Calculated properties

compound  space group  method  plasma frequency [eV]  rms Fermi velocity [×10⁵ m/s]  resistivity times mean free path [×10⁻¹⁶ Ω m²]  lowest plasma frequency [eV]  highest plasma frequency [eV]  resistivity times mean free path along best axis [×10⁻¹⁶ Ω m²]
tetragonal Sc$_{5}$Mg$_{2}$RuIr$_{2}$ intermetallic  P4/mbm  r²SCAN  2.45  2.12  23.3  1.85  3.35  16.7
trigonal cesium silver cadmium chloride Cs$_{3}$Ag$_{2}$CdCl$_{9}$  P$\bar{3}$m1  r²SCAN+rVV10  1.65  3.49  68.8  1.40  1.76  61.6
monoclinic Ag$_{6}$ZnGa$_{5}$ intermetallic  C2/m  r²SCAN  7.75  11.2  9.67  6.98  8.30  8.44
Ba5Au5Zn2  C2/m  r²SCAN  2.75  3.60  26.0  2.66  2.87  23.5
tetragonal cerium nickel germanide CeNi$_{2}$Ge$_{2}$  I4/mmm  r²SCAN  3.21  2.49  14.0  3.12  3.26  13.5
tetragonal LaCo$_{2}$Al$_{9}$ intermetallic  I4$_{1}$/amd  r²SCAN  2.28  2.52  26.9  1.67  3.15  15.2
tetragonal ZrTiPdAg intermetallic  P4mm  r²SCAN  3.15  4.11  21.7  2.85  3.30  20.3
monoclinic CrAu$_{8}$Ga$_{2}$ intermetallic  C2/m  r²SCAN  5.21  8.12  15.5  4.52  5.93  12.8